DFT results

| Compound | Symmetry | Functional | Result |
|---|---|---|---|
| orthorhombic UPu<sub>2</sub>S<sub>6</sub> | Immm, #71 | r²SCAN | states at Fermi level with spin-orbit coupling 0.57 per eV per atom |
| monoclinic La<sub>3</sub>Cu<sub>2</sub>Ag<sub>2</sub> | C2/m, #12 | r²SCAN | elastic constant (C46) 1.0 GPa |
| triclinic RbOs<sub>2</sub>O<sub>8</sub> | P-1, #2 | HSE | theoretical gap of one spin 4.52 eV |
| monoclinic C<sub>6</sub>H<sub>8</sub>CdN<sub>10</sub>S<sub>2</sub> | P2<sub>1</sub>/c, #14 | r2SCAN+rVV10 | distance to the next valence band 0.00 eV |
| rhombohedral Na<sub>3</sub>YbCl<sub>6</sub> | R3, #146 | r2SCAN+rVV10 | electron density of states mass 21 m_e; effective density of conduction states at 300 K 2.5e+21 per cm³; hole mass 7.7 m_e; hole density of states mass 8.8 m_e; effective density of valence states at 300 K 6.5e+20 per cm³; distance to the next valence band of its spin 0.00 eV |
| Li2PuMo2O10 | P-1 | r2SCAN+U | formation energy -2.27 eV/atom |
| GeSbTe | Pnna | HSE | theoretical band gap 1.14 eV |
| C8HKN4O2 | P21/c | r2SCAN+rVV10 | energy above hull 300 meV/atom; cohesive energy 5.81 eV/atom; density 1.87 g/cm³ |
| Ni(N2H5)2(SO4)2 | P-1 | r2SCAN+U+rVV10 | gap slope with pressure -16.1 meV/GPa; theoretical gap slope with log volume 0.80 eV; theoretical least direct gap slope with log volume 0.69 eV; log moment slope with log volume 0.00; hydrostatic bulk modulus 49.5 GPa |
| monoclinic CaLaBr<sub>4</sub> | C2/c, #15 | r2SCAN+rVV10 | volume 29.9 Å³/atom |
| orthorhombic Ga<sub>3</sub>AlBr<sub>6</sub> | Cmc2<sub>1</sub>, #36 | r2SCAN+rVV10 | mean Bader basin volume (Ga) 25.9 Å³; mean Bader basin volume (Al) 5.4 Å³; mean Bader basin volume (Br) 38.9 Å³ |
| monoclinic Ir<sub>3</sub>Te<sub>4</sub>Se<sub>2</sub> | C2/m, #12 | r²SCAN | formation energy -0.33 eV/atom |